{"compound": "HfAlSi", "space_group": "P-62m", "method": "r2SCAN", "density [g/cm³]": 7.893, "mean distance to the nearest neighbour [Å]": 2.577, "lattice constant a [Å]": 6.745, "lattice constant c [Å]": 3.741, "mean distance from the Hf site to its 11 nearest neighbours [Å]": 2.890}
{"compound": "BiIn3Se6", "space_group": "Pm", "method": "r2SCAN+D3(BJ)", "density [g/cm³]": 6.334, "mean distance to the nearest neighbour [Å]": 2.677, "lattice constant a [Å]": 6.949, "lattice constant b [Å]": 4.008, "lattice constant c [Å]": 10.03, "β of the conventional cell [°]": 105.3}
{"compound": "AgCuZnSiTe4", "space_group": "I-4", "method": "HSE06", "density [g/cm³]": 5.637, "mean distance to the nearest neighbour [Å]": 2.596, "lattice constant a [Å]": 6.128, "lattice constant c [Å]": 12.16, "mean distance from Te to its 4 nearest neighbours [Å]": 2.649}
{"compound": "rhombohedral AsMg2O6Sb", "space_group": "R-3", "method": "r2SCAN", "density [g/cm³]": 4.829, "mean distance to the nearest neighbour [Å]": 2.022, "lattice constant a [Å]": 5.262, "lattice constant c [Å]": 14.68, "mean distance from the As site to its 6 nearest neighbours [Å]": 2.159}
{"compound": "monoclinic strontium tantalum oxide SrTaO2", "space_group": "C2/m", "method": "PBEsol", "density [g/cm³]": 9.711, "mean distance to the nearest neighbour [Å]": 2.277, "lattice constant a [Å]": 5.723, "lattice constant b [Å]": 3.284, "lattice constant c [Å]": 5.787, "β of the conventional cell [°]": 109.1}
{"compound": "cubic Ta-Ni-Pb compound TaNi2Pb", "space_group": "Fm-3m", "method": "PBEsol", "density [g/cm³]": 14.09, "mean distance to the nearest neighbour [Å]": 2.685, "lattice constant a [Å]": 6.200, "mean distance from the Pb site to its 8 nearest neighbours [Å]": 2.685}
{"compound": "Sc3Pt2Zn", "space_group": "P4/mmm", "method": "r2SCAN", "density [g/cm³]": 9.138, "mean distance to the nearest neighbour [Å]": 2.843, "lattice constant a [Å]": 3.331, "lattice constant c [Å]": 9.668, "mean distance from the Zn site to its 14 nearest neighbours [Å]": 3.060}
{"compound": "monoclinic AsCo2SbSe2", "space_group": "P21", "method": "HSE06", "density [g/cm³]": 7.808, "mean distance to the nearest neighbour [Å]": 2.409, "lattice constant a [Å]": 5.852, "lattice constant b [Å]": 5.851, "lattice constant c [Å]": 5.871, "β of the conventional cell [°]": 90.70}
{"compound": "rhombohedral bismuth thallium selenide BiTlSe3", "space_group": "R3m", "method": "r2SCAN+D3(BJ)", "density [g/cm³]": 7.768, "mean distance to the nearest neighbour [Å]": 2.840, "lattice constant a [Å]": 4.128, "lattice constant c [Å]": 28.26, "mean distance from the Tl site to its 6 nearest neighbours [Å]": 2.883}
{"compound": "hexagonal C2Nb4SSn", "space_group": "P-6m2", "method": "r2SCAN", "density [g/cm³]": 7.618, "mean distance to the nearest neighbour [Å]": 2.350, "lattice constant a [Å]": 3.299, "lattice constant c [Å]": 12.64, "mean distance from the C site to its 6 nearest neighbours [Å]": 2.203}
{"compound": "Sc3ZrO", "space_group": "Pm-3m", "method": "r2SCAN", "density [g/cm³]": 4.327, "mean distance to the nearest neighbour [Å]": 2.452, "lattice constant a [Å]": 4.529, "mean distance from the Sc site to its 2 nearest neighbours [Å]": 2.265}
{"compound": "Hf4N", "space_group": "Cmmm", "method": "r2SCAN", "density [g/cm³]": 13.04, "mean distance to the nearest neighbour [Å]": 2.229, "lattice constant a [Å]": 7.478, "lattice constant b [Å]": 7.603, "lattice constant c [Å]": 3.261, "mean distance from the Hf site to its first shell of neighbours [Å]": 2.233}